DFT results

Crystal; System; Method; Remark; Reaction energy of the ligand's uptake [eV]
bare alpha-Al2O3(0001); reaction Al(CH3COO)* + CH3COOH(g) → Al(CH3COO)2* + H* (on O) at a top Al atom (originally bonded to 3 O), 1.37 nm² surface cell; rev-vdW-DF2//r2SCAN+rVV10; not checked against measurements; -3.34
amorphous AlF3; reaction Al(NMe2)2* + F* + HNMe2(g) → Al(NMe2)3* + HF(g) at a top Al atom (originally bonded to 5 F), 1.39 nm² cell; ωB97M-V//r2SCAN+rVV10; "not checked against measurements; one site of one small amorphous model"; 1.48
fluorinated rutile SnO2(110) (9.3 F/nm²); reaction Sn(hfac)* + F* + Hhfac(g) → Sn(hfac)2* + HF(g) at a top Sn atom (originally bonded to 5 O and 1 F), 1.29 nm² surface cell; r2SCAN+rVV10; "not checked against measurements; a state may be metastable; crowded by its periodic images; sensitive to the slab's thickness"; 1.73
LaF3(0001); reaction La(Me2amd)2* + F* + H(Me2amd)(g) → La(Me2amd)3* + HF(g) (Me2amd = N,N'-dimethylacetamidinate) at a top La atom (originally bonded to 9 F), 1.33 nm² cell; r2SCAN+rVV10; "not checked against measurements; a state may be metastable; crowded by its periodic images"; 2.14
chlorinated m-HfO2(-111) with 9.2 Cl/nm²; reaction Hf* + Cl* + H(Me2amd)(g) → Hf(Me2amd)* + HCl(g) (Me2amd = N,N'-dimethylacetamidinate) at a top Hf atom (originally bonded to 4 O and 3 Cl), 1.31 nm² surface cell; ωB97M-V//r2SCAN+rVV10; "not checked against measurements; includes the strain of a crowded layer; may include a rearrangement of the surface"; -0.84
β-ZrF4(100) with one added ZrF4 unit; reaction Zr* + F* + HCl(g) → ZrCl* + HF(g) at the added Zr atom (originally bonded to 6 F), 1.54 nm² cell; rev-vdW-DF2//r2SCAN+rVV10; not checked against measurements; 0.29
YF3(010) surface; reaction Y* + F* + CH3OH(g) → Y(OCH3)* + HF(g) at a top Y atom (originally bonded to 8 F), 1.66 nm² surface cell; r2SCAN+rVV10; not checked against measurements; 0.52
SnF4(001) surface; reaction Sn* + F* + Si(CH3)3(OCH3)(g) → Sn(OCH3)* + SiF(CH3)3(g) at a top Sn atom (originally bonded to 6 F), 1.65 nm² surface cell; RPBE//r2SCAN+rVV10; not checked against measurements; -0.34
ScF3(100) surface at a six-coordinate site; reaction Sc(acac)2* + F* + Sn(acac)2(g) → Sc(acac)3* + SnF(acac)(g) at a top Sc atom (originally bonded to 6 F), 1.62 nm² surface cell; r2SCAN+rVV10; "not checked against measurements; a state may be metastable; crowded by its periodic images"; 0.82
clean (111) surface of bixbyite In2O3; reaction InCl3(NH3)* + NH3(g) → InCl3(NH3)2* at a top In atom (originally bonded to 5 O), 1.78 nm² surface cell; ωB97M-V//r2SCAN+rVV10; "not checked against measurements; a state may be metastable"; -1.28
HfF4(100) surface; reaction HfBr2* + F* + SiBr4(g) → HfBr3* + SiFBr3(g) at a top Hf atom (originally bonded to 6 F), 1.52 nm² surface cell; rev-vdW-DF2//r2SCAN+rVV10; "not checked against measurements; a state may be metastable"; 0.19
amorphous AlOF model; reaction Al(NH3)* + NH3(g) → Al(NH3)2* at a top Al atom (originally bonded to 4 F and 2 O), restructured surface, 1.39 nm² supercell; HSE06-D3(BJ)//r2SCAN+rVV10; "not checked against measurements; a state may be metastable; one site of one small amorphous model"; -0.30
fluorinated β-Ga2O3(010) with 11.6 F/nm²; reaction GaH* + F* + H2(g) → GaH2* + HF(g) at a top Ga atom (originally bonded to 3 F and 2 O), 1.37 nm² surface cell; ωB97M-V//r2SCAN+rVV10; "not checked against measurements; a state may be metastable; the surface is metastable, as it has a lower form"; 1.55
InF3(01-12) surface; reaction In* + F* + SiCl4(g) → InCl* + SiFCl3(g) at a top In atom (originally bonded to 6 F), 1.17 nm² surface cell; ωB97M-V//r2SCAN+rVV10; not checked against measurements; -0.85
F-terminated m-ZrO2(-111) (18.0 F nm⁻²); reaction Zr(OCH3)2* + F* + CH3OH(g) → Zr(OCH3)3* + HF(g) at a top Zr atom (originally bonded to already come out onto the surface, 6.4 Å from its site, and has 6 F), restructured surface, 1.33 nm² supercell; ωB97M-V//r2SCAN+rVV10; "not checked against measurements; includes a rearrangement of the surface; the surface has many rebuilt forms, and lower ones may exist; the surface is metastable, as it has a lower form"; 0.22
CaF2(111) surface; reaction Ca* + NH3(g) → Ca(NH3)* at a top Ca atom (originally bonded to 7 F), 1.52 nm² surface cell; RPBE//r2SCAN+rVV10; not checked against measurements; -0.31
clean (10-10)-oriented slab of wurtzite ZnO; reaction Zn(dmae)* + Hdmae(g) → Zn(dmae)2* + H* (on O) (dmae = 2-dimethylaminoethoxide) at a top Zn atom (originally bonded to 3 O), 1.34 nm² surface cell; HSE06-D3(BJ)//r2SCAN+rVV10; "not checked against measurements; crowded by its periodic images"; -2.43
amorphous SiO2 with 1.4 free OH per nm²; reaction Si* + iPrOH(g) → Si(OiPr)* + H* (on O) at a top Si atom (originally bonded to 4 O), 1.45 nm² cell; rev-vdW-DF2//r2SCAN+rVV10; "not checked against measurements; one patch of a glass that a learned potential made; the site is in a strained three-membered ring; the surface is metastable, as it has a lower form"; -1.76
Mo(110) with a single adatom; reaction Mo(acac)* + Hacac(g) → Mo(acac)2* + 0.5 H2(g) at the added Mo atom (originally bonded to 4 Mo), 1.75 nm² surface cell; RPBE//r2SCAN+rVV10; "not checked against measurements; a state may be metastable"; -1.83
amorphous HfOF2 model; reaction Hf* + F* + HCl(g) → HfCl* + HF(g) at a top Hf atom (originally bonded to 6 F), 1.39 nm² surface cell; ωB97M-V//r2SCAN+rVV10; "not checked against measurements; one site of one small amorphous model"; 0.25
amorphous HfF4 model; reaction Hf* + NH3(g) → Hf(NH3)* at a top Hf atom (originally bonded to 6 F), 1.39 nm² surface cell; HSE06-D3(BJ)//r2SCAN+rVV10; "not checked against measurements; one site of one small amorphous model"; -1.65
LaCl3(10-10) surface; reaction La* + Cl* + CH3COOH(g) → La(CH3COO)* + HCl(g) at a top La atom (originally bonded to 8 Cl), 1.96 nm² surface cell; r2SCAN+rVV10; not checked against measurements; -0.40